DFT results

With r2SCAN+rVV10, we obtain for one HCl molecule in phosphosilicate glass with one P to eight Si (modelled as Si32P4O74) (at one cell's bottleneck, in a ring of 9 Si, 1 P and 10 O atoms, centred 2.14 Å from the nearest atom of the undisturbed glass, closest contact H to O 2.06 Å) (remark: not checked against measurements; the glass is a bond-switching model; for the intact gas, which may also react with the glass; a lower path may be missing) an overall permeation barrier along the optimal minimum-energy path (MEP) through the glass, referenced to the isolated gas species of 1.09 eV, a migration energy Em (deepest site to the peak of the lowest-barrier path across the glass) of 1.58 eV and a permeation-barrier zero-point correction ΔE_ZPE of 0.05 eV.
Calculations on copper on a lattice site in cubic aluminium in Fm-3m (periodic simulation cell of 108 sites) with DFT-r2SCAN yield a Cu Bader charge of -0.82 e, a minimum Cu-Al distance of 2.78 Å, an off-center displacement of Cu of 0.00 Å, a number of nearest neighbors of the Cu atom of 12, a relaxation volume ΔV_rel of -6.3 Å³ and a one-third of the trace of the elastic dipole tensor of -3.7 eV.
Calculations on the aqueous cleavage of the Si-H bond of Si(GeH3)3-H (a cluster model of SiGe) by F⁻ (3 further explicit waters, etchant at 1 mol/L, associative path) with r2SCAN-D4/SMD//B3LYP-D4 (remark: this method missed its lab check) yield a Gibbs free energy barrier at 25 °C (largest rise from the reactants or any preceding minimum) of 110.7 kJ/mol and a base-10 logarithm of the per-bond Eyring rate in s⁻¹ at 25 °C and an etchant concentration of 1 mol L⁻¹ of -6.6.
Calculations on the 10 non-hydroxyl O atoms (those within 4 Å of the defect) at interstitial H (charge +1; as a hydroxyl; nearest metals In at 2.6 Å, In at 2.7 Å, In at 2.7 Å, Zn at 2.9 Å and Ga at 3.0 Å) in amorphous In-Ga-Zn oxide (In:Ga:Zn = 3:1:2) with DFT-r2SCAN (remark: not checked against measurements; a learned potential made the glass; the structure isn't a minimum in HSE06; without the cell's charged background, about 0.2 eV higher per unit of positive charge) yield an average defect-induced change in the initial-state O 1s binding energy of the same atoms of -0.08 eV.
Calculations on gaseous SeO2F (name: fluorodioxoselenium) with PBE0-D3(BJ)//ωB97X-D3(BJ) (remark: not checked against measurements) yield a vertical IE of 11.92 eV, an adiabatic ionization potential with rearrangement of the cation of 10.84 eV, an EA_vert of 3.82 eV and a vertical detachment energy (VDE) of the anion of 4.46 eV.
Calculations on an O atom (bonded to 2 Ga and 2 Zn; 2.83 Å from the defect) at an O vacancy holding two H (charge 0; as two H on metals; the missing O was bonded to 2 Ga and 1 Zn; nearest metals Zn at 1.7 Å, Ga at 2.0 Å, Ga at 2.7 Å, Zn at 2.8 Å and Zn at 3.5 Å) in low-density a-InGaZnO4 model with ρ = 5.24 g·cm⁻³ with LAK on r2SCAN geometries (remark: such values missed their lab check; a learned potential made the glass; includes a lasting rearrangement of the glass) yield a ¹⁷O NMR quadrupolar coupling parameter C_Q of 2.32 MHz.
With harmonic transition-state theory on r2SCAN+rVV10//rev-vdW-DF2, we obtain for HCN* → CN* + H* on Ru(0001) (remark: the same calculation in rev-vdW-DF2 missed its lab check on barriers) a log₁₀ of the forward rate constant kf (s⁻¹) at 200 °C of 7.3, a log₁₀ of the forward rate constant kf (s⁻¹) at 300 °C of 8.5, a log₁₀ of the forward rate constant kf (s⁻¹) at 400 °C of 9.3, a log10 of the reverse rate coefficient in s⁻¹ per surface site at 300 °C, for unit coverages of the reacting species of 5.4 and a log10 of the reactive sticking coefficient at 300 °C of 0.0.
Calculations on a freestanding 4.05 nm (110) film of cubic nickel monoaluminide in Pm-3m (thickness of 20 atomic planes) with PBEsol on rescaled r2SCAN geometries (remark: not checked against measurements) yield an excess energy with respect to bulk at 0 K of 0.065 eV per atom and an energy relative to bulk, normalised to the nominal surface area (T = 0 K) of 1.81 J/m².
Calculations on the gas-phase addition MoO2Br2 + NH3 → MoO(NH2)(OH)Br2 with ωB97X-D3(BJ) yield a Hirshfeld atomic charge q(Mo) in the product of 0.84 e.
With transition-state theory on HSE06-D3(BJ)//r2SCAN+rVV10, we obtain for the reaction O-H* + Ru(PhEt)(Et-chd) → O-Ru(Et-chd)(PhEt·H)* (Ru(PhEt)(Et-chd) = (1-ethyl-1,4-cyclohexadiene)(ethylbenzene)ruthenium) on amorphous Ta2O5 with 4.7 OH/nm² (at a gas pressure of 10 Pa, in a 1.27 nm² simulation cell) (remark: r2SCAN+rVV10 missed its lab check on sticking probabilities; a lower path may exist; one patch of a glass that a learned potential made; the path runs on past a lower product; the product can fall back, so it assumes a further step that takes 1 s; the slab has a lower form; with estimated vibrations) a log10 of the net rate per site in s⁻¹ at 150 °C, for this reaction in the absence of competing ones of -9.5, a log10 of the net rate per site in s⁻¹ at 250 °C, for this reaction in the absence of competing ones of -8.0, a log10 of the net rate per site in s⁻¹ at 350 °C, for this reaction in the absence of competing ones of -8.6 and a log10 of the net rate per site in s⁻¹ at 450 °C, for this reaction in the absence of competing ones of -9.6.
Calculations on adsorbed CH3CH(CH3)CH3 on Al-terminated θ-CuAl2(001) with rev-vdW-DF2 (remark: this method missed its lab check) yield a surface binding energy of the adsorbate, Eb (negative if bound) of -0.35 eV and an E_f (vs. CH4(g), H2(g)) of 1.54 eV.
With B2GP-PLYP-D3(BJ)//ωB97X-D3(BJ), we obtain for the gas-phase dissociative ionization e⁻ + RhCp(NMe3) → Rh(NMe3)⁺ + Cp + 2 e⁻ (remark: not checked against measurements; a ground state's spin is unsure) a thermodynamic energy threshold E_thr at 0 K of 9.21 eV.
Calculations on the reaction CH3* + H* → CH2* + H2(g) (elimination from an adsorbed fragment; the group's H leaves with the other site's H, and its C atom bonds to that site) at two neighbouring atoms of a step's edge (Si-CH3 and Si-H) on otherwise hydrogen-terminated 4H-SiC(000-1) surface with steps one bilayer high (2.62 nm² simulation cell) with ωB97M-V//r2SCAN+rVV10 (remark: not checked against measurements) yield a reaction energy to the separated products of 2.85 eV, a ΔEr to the adsorbed product state, prior to desorption of 2.78 eV and an E_des (product) of 0.07 eV.
With DFT-r2SCAN, we obtain for a Zn atom (bonded to 4 O; to 5 O without the defect; 2.57 Å from the defect) at an O vacancy (charge +2; the missing O was bonded to 2 In and 2 Zn; nearest metals Zn at 1.9 Å, In at 2.2 Å, In at 2.3 Å, Zn at 2.6 Å and Ga at 3.2 Å) in amorphous oxide with a metal composition of In:Ga:Zn = 5:1:6 (remark: such values missed their lab check; a learned potential made the glass) a nuclear quadrupole coupling constant C_Q of ⁶⁷Zn of 24.9 MHz and an EFG asymmetry parameter η of 0.88.
Calculations on an H atom (neighbours Ga at 1.61 Å (which has 4 O), Ga at 1.76 Å (3 O); nearest O at 2.55 and 2.56 Å) at an O vacancy holding one H (charge 0; as H on metal; the missing O was bonded to 3 Ga; nearest metals Ga at 1.7 Å, Ga at 1.8 Å, Ga at 2.1 Å, Ga at 3.4 Å and Ga at 3.4 Å) in Ga2O3 with an amorphous structure with DFT-r2SCAN (remark: a learned potential made the glass; this form is never the stable one in HSE06) yield a s-channel spin population in the atom's projector augmented-wave sphere of 0.031 electrons.
With r2SCAN+rVV10, we obtain for a supported Cu_3 cluster on bare TiC(100) (most stable 3D or vertical isomer) a shortest Cu-Cu internuclear distance in the cluster of 2.31 Å, a distance to the nearest surface C atom of 1.89 Å, a net Bader charge of the cluster of 0.18 e, a sum of the Hirshfeld spin moments of the cluster atoms of 0.0 μ_B and an adhesion energy from a single-point free-cluster reference at the supported geometry (positive if bound) of 5.34 eV.
With DFT-r2SCAN, we obtain for C at the bcc Mo Σ9 (114)[1-10] symmetric tilt GB (solute at its minimum-energy site, area per solute 0.84 nm²) a shortest C-Mo distance from the solute of 2.15 Å, a Bader charge of solute C of -1.54 e and a Voronoi volume of the C solute of 9.9 Å³.
With optB88-vdW//rev-vdW-DF2, we obtain for the reaction CoCp(CO)2* → Co(cyclo[CCHCHCHCH])(CO)2* + H* on Si-terminated CoSi2(111) precovered with 1.3 Co(Cp) per nm² (periodic surface cell of 1.49 square nanometres) (remark: the same calculation in rev-vdW-DF2 missed its lab check on clean surfaces' barriers) an ETS − E(separately adsorbed products) of 0.96 eV and a transition-state level on the energy profile, with the gas-phase reactant as zero of -0.38 eV.
With DFT-HSE06, we obtain for titanium-doped wurtzite GaN (18.8% of the cation sites) with 6.25% compensating cation vacancies (no applied stress, one SQS realization with cell contents Ga36Ti9N48) (remark: this method missed its lab check) a calculated E_gap (counting any defect levels) of 3.02 eV.
Calculations on the gas-phase reaction RhHF2 → RhF + HF with ωB97M-V//PBE0-D3(BJ) (remark: not checked against measurements; unsure, as CCSD(T) disagrees) yield a HTS − H_reactants at 298 K, single step of 73.6 kJ/mol, a ΔG^‡ for one step at 298 K, 1 bar of 73 kJ/mol, a ΔG^‡ for one step at 500 K, 1 bar of 72 kJ/mol and a ΔG^‡ for one step at 700 K, 1 bar of 73 kJ/mol.
With r2SCAN+rVV10, we obtain for an adatom of Os on free-standing monolayer 2H-MoTe2 (remark: the same atoms are lower as another defect; not checked against measurements) a neutral formation energy referenced to hcp Os of 5.68 eV.
Calculations on rutile TiO2 with 1 Ti replaced by Ge in a supercell of 8 formula units (coherent (110) epilayer on MoO2 substrate, SG Cm, ideal rutile crystal axes (a ≤ b)) with DFT-PBEsol (remark: not checked against measurements; for one orientation of the dopants; undoped rutile TiO2 comes out much too soft; includes local shifts around the defects) yield an average Ti polar off-centering along a of 0.025 Å, a polar displacement parallel to b averaged over titanium sites of 0.025 Å and a mean Ti polar displacement ⟨uc⟩ of 0.004 Å.
With HSE06 on r2SCAN+rVV10 geometries, we obtain for polar o-Hf0.5Zr0.5O2 with 3.12% of the cations replaced by Mg and 1.56% of the O sites left vacant as compensation (uniform cation-plane-crossing switching path through Pbcm (oxygen crosses), (111) film, ε_biax = 0%, one quasirandom Zr16Hf15MgO63 cell) a calculated E_gap (at the transition state) of 5.03 eV.
With r2SCAN-D4//ωB97X-D3(BJ), we obtain for the gas-phase dissociative ionization e⁻ + GeH2(iPr) → GeH(iPr)⁺ + H + 2 e⁻ (remark: not checked against measurements) a thermodynamic energy threshold E_thr at 0 K of 10.33 eV.